Simulation summary

With HSE06, we obtain for interstitial H near the interfaces of Hf$_{0.5}$Zr$_{0.5}$O$_2$ on an interfacial SiO$_2$ layer on Si(001) (3.1 Å into the amorphous Hf0.5Zr0.5O2 from interface 2, the first interface of SiO2 with Hf0.5Zr0.5O2, bonded to 1 O at charge +1, bonded to 2 Hf + 1 Zr at charge -1) (remark: one site in one model; one charge is only metastable; the glass itself may hold the carrier; this method missed its lab check; includes rebonding) a 1D configuration coordinate offset ΔQ, charge states +1/-1 of 19.6 amu^½ Å. Calculations on Mg on Hf's site next to Sn on Hf's site in monoclinic HfO2 [P21/c] (charge -1, spin 1/2, about C1 symmetry, nucleus: O with 1 Sn at 2.04 Å and 2 Hf at 2.07 to 2.18 Å, 2.72 Å from the atom with the most spin) with DD-PBE0 on HSE06 geometries (remark: this charge is never the stable one) yield a Fermi contact hyperfine coupling a$_{iso}$ of ¹⁷O of -7.43 MHz, an axial component of the ¹⁷O hyperfine tensor, (A∥ − A$_{iso}$)/2 of -7.49 MHz, an e²qQ/h for ¹⁷O of -4.00 MHz and a net unpaired spin inside the atomic Voronoi polyhedron of 0.040 electrons. With RPBE//r2SCAN+rVV10, we obtain for the reaction Ge2H6(g) → Ge2H5* + H* (dissociative adsorption) at the two atoms of one dimer (bare Ge and bare Ge) on otherwise Cl-terminated Ge(001)-(2×1) (surface supercell of 2.56 nm²) (remark: r2SCAN+rVV10 missed its lab check on barriers) a barrier height referenced to the adsorbed state of 0.65 eV, an apparent activation energy (TS relative to the separated reactants) of 0.53 eV and an activation energy of the reverse reaction of 1.41 eV. With r2SCAN+rVV10, we obtain for the band of the O-H stretch of hydrogen-bonded OH bonded to Si (the lower in wavenumber of 2 such; one mode per cell) at the reacting site after the step Ru(chd)(CO)3 → Ru(chd)(CO)2* + CO (chd = 1,3-cyclohexadiene) on α-cristobalite SiO$_2$(101) with a single-silanol density of 4.9 nm⁻² (simulation cell of 1.6 nm²) (remark: such values missed their lab check in r2SCAN+rVV10; the product may have lower forms; rough for a hydrogen-bonded group) an anharmonic frequency (Morse estimate) of 3478 cm⁻¹. Calculations on the TS2 structure on the Si–O cleavage pathway of Si(OH)$_2$F-OSiH$_3$ (a molecular model of SiO$_2$) reacting with HF in water (6 further explicit waters, etchant at 1 mol/L, associative path; at this point: H transfer) with ωB97M-V/SMD//B3LYP-D4 yield a WBI of the Si–O bond to the leaving group of 0.40, an intrinsic atomic orbital partial charge on the central silicon atom of 1.96 e and a net atomic charge of the leaving O from IAO population analysis of -0.90 e. With harmonic transition-state theory on r2SCAN+rVV10//rev-vdW-DF2, we obtain for the reaction MoO2(acac)2* → MoO2(CH3C(O)CHC(CH2)O)(acac)* + H* on Mo(321) precovered with 5.4 CH3 per nm² (1.67 nm² cell, acac: acetylacetonate) (remark: the same calculation in rev-vdW-DF2 missed its lab check on clean surfaces' barriers; a stray imaginary mode, so a lower structure may lie near; the layer rearranges into a higher form than its reference, and a lower one may exist; the search may have missed a lower arrangement of the layer; may be too fast, as any rise to the separated fragments isn't counted) a log10 γ (reaction probability per gas-phase collision with the surface, no blocking by the layer, 300 °C) of 0.0. Calculations on the ($\mathrm{V_{O}}$–$\mathrm{Ga_{Zr}}$) defect complex in monoclinic ZrO$_2$ (charge 0, spin 1/2, on the O site with 3 Zr at a mean 2.09 Å, about C1 symmetry, nucleus: O with 4 Zr at 2.11 to 2.28 Å, 4.97 Å from the atom with the most spin) with DD-PBE0 on HSE06 geometries (remark: this charge is never the stable one) yield a Fermi contact hyperfine coupling a$_{iso}$ of ¹⁷O of -6.25 MHz, an axial component of the ¹⁷O hyperfine tensor, (A∥ − A$_{iso}$)/2 of -1.06 MHz, an e²qQ/h for ¹⁷O of -0.74 MHz and a net unpaired spin inside the atomic Voronoi polyhedron of 0.008 electrons. With r²SCAN, we obtain for a Zn atom (bonded to 4 O; 2.23 Å from the defect) at interstitial H (charge -1; as a hydroxyl; nearest metals Zn at 2.2 Å, Ga at 2.5 Å, Zn at 2.5 Å, Zn at 2.7 Å and Ga at 3.0 Å) in amorphous Ga-Zn oxide (Ga:Zn = 1:1) (remark: such values missed their lab check; a learned potential made the glass; metals trap two of the electrons) a C_Q (e²qQ/h) of ⁶⁷Zn of 18.6 MHz and a quadrupole asymmetry parameter η of 0.65. With PBEsol (partly with r2SCAN force constants) + T-matrix and Boltzmann transport, we obtain for $\mathrm{Mg_{Sn}}$ in rutile SnO$_2$ (defect charge -1, spin moment 1 μ$_B$, n$_{def}$ = 1×10²⁰ cm⁻³, scattering by free carriers excluded, direction-averaged) (remark: the same calculation in r2SCAN missed its lab check on dopants that give free carriers; leaves out scattering by the defect's spin or reorientation; the change in the bonds probably reaches beyond the atoms calculated; sensitive to a small gap between the defect's levels) a lattice thermal conductivity at 300 K with defect scattering from the mass difference only of 33.3 W m⁻¹ K⁻¹. With HSE06, we obtain for Hf on La's site next to a vacancy of O in hexagonal La2O3 [P-3m1] (charge 0, spin 1/2, on the O site with 4 La at a mean 2.39 Å, about Cs symmetry, nucleus: Hf with 4 O at 2.04 to 2.19 Å, part of the defect, 3.49 Å from the atom with the most spin) (remark: this charge is never the stable one) a net unpaired spin inside the atomic Voronoi polyhedron of 0.074 electrons, a s-projected spin magnetization within the atom's PAW sphere of -0.003 electrons, a p-orbital spin population in the atom's PAW sphere of 0.002 electrons and an integrated d spin density inside the atomic PAW sphere of 0.031 electrons. With HSE06, we obtain for a Ga vacancy near the interface of Al2O3 on As-terminated In0.5Ga0.5As(001) (5.4 Å into the In0.5Ga0.5As from interface 2, the lower As-terminated (001) face of In0.5Ga0.5As against Al2O3, at a site bonded to 4 As) (remark: one site in one model; one charge is only metastable; the defect moves or rebonds away from this site; includes a wider rearrangement of the stack; this method missed its lab check) a thermodynamic charge transition level ε(-1/-2) referenced to the In$_{0.5}$Ga$_{0.5}$As valence band maximum of 0.90 eV, an E$_c$ − E(-1/-2), In$_{0.5}$Ga$_{0.5}$As of -0.38 eV, a (-1/-2) charge transition level above the VBM of amorphous Al$_2$O$_3$ of 4.48 eV, a depth of the (-1/-2) defect level below the conduction band edge of amorphous Al$_2$O$_3$ of 0.96 eV, a thermodynamic charge transition level ε(-1/-3) referenced to the In$_{0.5}$Ga$_{0.5}$As valence band maximum of 0.77 eV and an E$_c$ − E(-1/-3), In$_{0.5}$Ga$_{0.5}$As of -0.25 eV. With DD-r2SCAN, we obtain for $\mathrm{Ta_{Ga}}$ in zinc-blende GaAs [F-43m, cubic] (lowest-energy configuration for each charge state) a lowest eigenvalue of the elastic dipole tensor in charge state +1, with the Fermi level at the VBM (positive for lattice expansion) of 3.0 eV, a middle of the three eigenvalues of the elastic dipole P, charge state q = +1, Fermi level pinned at the VBM, P > 0 for expansion of 4.9 eV and a largest eigenvalue of the defect force-dipole tensor at charge +1, with the Fermi level at the valence band edge (positive when the defect expands the lattice) of 4.9 eV. With r2SCAN on r2SCAN+rVV10 geometries, we obtain for a Cl atom (in Cl4Mo; bonded to Mo, and to 3 Nb of the surface; one of 4 alike) of the adsorbed product of the step MoCl5 → MoCl4* + Cl* on bare Nb(110) (coverage 0.81 per nm²) (remark: the product may have lower forms) a ground-state q$_{Bader}$(Cl) of -0.72 e, a Bader charge on Cl in the core-hole state, including the charge of the hole of -0.18 e and an adsorbate's uptake of Bader electrons in response to core ionisation (overstates the charge transfer) of 0.61. With r²SCAN, we obtain for a Ga atom (bonded to 4 O; to 5 O without the defect; 3.47 Å from the defect) at an O vacancy (charge 0; the missing O was bonded to 3 Ga; nearest metals Ga at 1.6 Å, Ga at 1.7 Å, Ga at 1.8 Å, Ga at 3.2 Å and Ga at 3.4 Å) in amorphous Ga$_2$O$_3$ (remark: such values missed their lab check; a learned potential made the glass) a ⁷¹Ga quadrupolar coupling constant C_Q of 26.9 MHz and a quadrupole asymmetry parameter η of 0.01. With r2SCAN+rVV10//rev-vdW-DF2, we obtain for Si$_2$H$_6$* + Cl* → SiH$_3$SiH$_2$* + HCl* at the Si-terminated (10-12) facet of TaSi$_2$ with 9.2 Cl per nm² already preadsorbed (A = 1.53 nm²) (remark: not checked against measurements; the surface itself rearranges; the layer rearranges into a lower form than its reference; it may split as it lands; the layer rearranges into a higher form than its reference, and a lower one may exist; an adsorbed state may be short-lived; the layer has a lower arrangement that the search missed; may include a further rebuilding of the surface; the layer is metastable) a ΔE$_r$ (each adsorbed species calculated separately) of 0.64 eV. With r2SCAN with semicore states, we obtain for a Ga atom (bonded to 5 O at 1.88 to 2.30 Å) in amorphous InGaO_x (In/Ga = 1/5) (no defects, quench #4) (remark: such values missed their lab check; a learned potential made the glass) a ⁷¹Ga quadrupolar coupling constant C_Q of -24.0 MHz. With r2SCAN+rVV10, we obtain for the reaction O-H* + O-Zr(C5H5)(NMe2)2* → (O)2Zr(C5H5)(NMe2)* + HNMe2 (later ligand exchange; following O-H* + ZrCp(NMe2)3 → O-Zr(C5H5)(NMe2)2* + HNMe2; the grafted Zr is bonded to one O of the surface) on Si(100)-2×1 saturated with coadsorbed OH and H (one pair per dimer, all OH on one side of the row) (simulation cell of area 1.18 nm²) a change in outward dipole moment per cell from the initial surface to the transition state of 0.48 e Å, a transition-state Hirshfeld charge of the reacting oxygen atom of -0.40 e, a transition-state Hirshfeld charge of the reacting hydrogen atom of 0.06 e, a transition-state Hirshfeld charge of the reacting zirconium atom of 0.97 e and a transition-state Hirshfeld charge of the reacting nitrogen atom of -0.15 e. With RPBE, we obtain for a 6-atom Zn cluster on Rh(111) (unreacted with the surface) (remark: the same calculation in r2SCAN+rVV10 missed its lab check; a larger cell may hold a lower, longer shape) an energy of the non-flat (heaped or upright) geometry referenced to the flat-lying geometry of 0.73 eV. With rev-vdW-DF2, we obtain for SiH$_2$Cl$_2$* on Ni/Si-terminated NiSi(111) bearing 1.3 pre-adsorbed N,N′-diisopropylacetamidinate (iPr-amd) ligands per nm² (1.54 nm² cell, iPr-amd: N,N'-diisopropylacetamidinate) a net Bader charge of the adsorbate of -0.06 e, an adsorption-induced work function change of 0.28 eV and a top harmonic vibrational frequency of the adsorbed species of 2216 cm⁻¹. With r2SCAN+rVV10, we obtain for the reaction O-H* + O-Al(OMe)2* → (O)2Al(OMe)* + MeOH (later ligand exchange; following O-H* + Al(OMe)3 → O-Al(OMe)2* + MeOH; the grafted Al is bonded to one O and two OH of the surface) on hydroxylated α-Al$_2$O$_3$(0001) slab carrying 15.3 bridging OH groups per square nanometre (simulation cell of area 1.37 nm²) a zero-point correction to the activation barrier of -0.10 eV and a zero-point energy correction to ΔE, products separated of -0.05 eV. Calculations on the ($\mathrm{Be_{Al}}$–$\mathrm{B_{Al}}$) defect complex in 2H-AlN (charge 0, spin 1/2, about C1 symmetry, nucleus: Al with 4 N at 1.87 to 1.95 Å, 1.95 Å from the atom with the most spin) with PBEsol on HSE06 geometries yield a quadrupole coupling constant C$_Q$(²⁷Al) of 5.02 MHz and a net unpaired spin inside the atomic Voronoi polyhedron of 0.001 electrons. Calculations on an SnS-type monolayer of PbSnSSe (Sn and S above, Pb and Se below) (in a form with the polar displacement along the diagonal, on its own relaxed lattice) with r2SCAN+rVV10 (remark: not checked against measurements) yield an energy difference ΔE relative to the polar phase of 21.83 meV per 4-atom cell. Calculations on near-interfacial V_O in an amorphous ZrO$_2$/SiO$_2$ bilayer, both layers amorphous (5.6 Å deep in the a-SiO$_2$ layer measured from interface 2, bonded to 2 Si) with r²SCAN (remark: one site in one model; includes a wider rearrangement of the stack; not converged with the cell's size; the same calculation in HSE06 missed its lab check) yield a Hubbard U of the defect level, U_eff, with q = +1 as the middle charge state of -0.67 eV. With HISS, we obtain for the ($\mathrm{V_{Ga}}$–$\mathrm{Sn_{Ga}}$) defect complex in indium gallium zinc oxide (InGaZnO$_4$) [P2/m, monoclinic] (cation-ordered cell, M = 1 μB at charge +1, M = 2 μB at charge 0, metastable structure in charge state +1) (remark: may be a broken-symmetry spin state; one charge is never the lowest (negative U); the spin is unsure; such values missed their lab check) a Franck–Condon energy E$_{FC}$ in final charge state +1, from the ground-state geometry of initial charge state 0 of 1.21 eV, a Huang–Rhys factor on the q = +1 potential energy surface, starting from the q = 0 structure of 37, an effective phonon energy ħΩ in charge state +1, along the +1/0 configuration coordinate of 29 meV, a Franck–Condon energy E$_{FC}$ in final charge state 0, from the ground-state geometry of initial charge state +1 of 1.29 eV, a Huang–Rhys factor on the q = 0 potential energy surface, starting from the q = +1 structure of 36 and an effective phonon energy ħΩ in charge state 0, along the +1/0 configuration coordinate of 32 meV. With PBEsol ΔSCF on HSE06 geometries, we obtain for an O atom (bonded to 2 Si at 1.62 Å with an angle of 128°; 3.1 Å from the defect's centre; 2.1 Å into the amorphous SiO2 from the interface) at an N dangling bond (backed by two Si) with O in place of the N (charge 0; 0.1 Å into the amorphous SiO2 from the interface) in a stack of nitrided SiO$_2$ film on the Si(110) substrate (remark: atoms' shifts narrowly missed their lab check; one small model of the interface) a ΔE$_B$(O 1s) referenced to the average line position inside the a-SiO$_2$ layer without the defect of -0.33 eV, a ΔE$_{init}$(O 1s) relative to the mean binding energy inside defect-free a-SiO$_2$ of -0.09 eV and a final-state term in ΔE$_B$(O 1s), taking the interior mean of the defect-free amorphous SiO$_2$ as zero of -0.24 eV. Calculations on the Ti_Ru–S_Ru defect pair in Ru [P6$_3$/mmc, hexagonal] (supercell of 96 sites, relaxed pair distance 2.62 Å, unrelaxed 2.65 Å, 1 shared host neighbour) with r²SCAN (remark: this method missed its lab check on indium's pairs in Cu and Ag) yield a binding energy (positive for attraction) of 0.295 eV. Calculations on a metal with a share of the trapped electrons at an O vacancy holding one H (charge -1; with two electrons trapped on metals) in amorphous InGaZnO_x (In/Ga/Zn molar ratio 2/1/3) with LAK ΔSCF on r2SCAN geometries (remark: not checked against measurements; a learned potential made the glass; most sites may ionize in a larger cell; some sites include a lasting rearrangement of the glass; most sites are probably less stable than at charge +1) yield a 1σ of the Ga 2p CLS (N = 6 sites with Ga as that atom) of 0.27 eV. Calculations on the ($\mathrm{W_{Hf}}$–$\mathrm{Si_{Hf}}$) defect complex in ordered Hf$_{0.5}$Zr$_{0.5}$O$_2$ [Pc, monoclinic] (polar orthorhombic phase, Hf and Zr in alternate (001) planes, charge 0, spin 1, about C1 symmetry, nucleus: O with 1 W at 2.06 Å, 1 Hf at 2.10 Å and 1 Zr at 2.14 Å, 2.06 Å from the atom with the most spin) with HSE06 yield a p-orbital spin population in the atom's PAW sphere of 0.016 electrons. Calculations on CHNH$_2$* dissociation to NH$_2$* + CH* on NiAl(100)-Al with rev-vdW-DF2 (remark: this method missed its lab check) yield an activation barrier relative to the adsorbed reactant of 0.90 eV. Calculations on diffusion of interstitial Rh in Ta [Im-3m, cubic] with RPBE on r2SCAN geometries (remark: the same calculation in r2SCAN missed its lab check) yield a highest saddle-point energy relative to the substitutional solute of 4.02 eV. With r2SCAN-D4/SMD//B3LYP-D4 with no outer waters and a literature proton hydration energy, we obtain for the aqueous-phase conversion of [Cd(C$_2$HO$_4$)(H$_2$O)$_5$]⁺ to [Cd(C$_2$O$_4$)(H$_2$O)$_4$] with release of H$_2$O and H⁺ (ligand, in any protonation state: oxalate) (remark: the same calculation in ωB97M-V/SMD missed its lab check; the method's mean absolute error on like measurements is 4.0 log units) a pKa (25 °C) of 1.2. Calculations on diffusion of interstitial Be in Hf [P6$_3$/mmc, hexagonal] with r²SCAN yield a μ(Be) at the transition state of 0 μB, a relaxation volume at the saddle point of 11.9 Å^3 and a shortest Be-Hf interatomic distance at the saddle point of 2.27 angstrom.